Calculated properties

When neutral antisite N on the C sublattice (N_C) in TiHfCN (No. 123) (under -1% of biaxial strain in the (001) plane (on the ordered crystal's own axes), 32-atom cell, from the pure elements) is calculated with DFT-PBE (remark: doubtful: it includes the strain energy of another functional's geometry), the defect formation enthalpy ΔHf is -1.94 eV.
We ran optB88-vdW on a neutral Ge-site vacancy (V_Ge) (site 1 of 3) in SnSi3CGe3 (No. 160) (32-atom cell, from the pure elements) (remark: doubtful: it includes the strain energy of another functional's geometry) and found that its defect formation enthalpy ΔHf is 2.54 eV.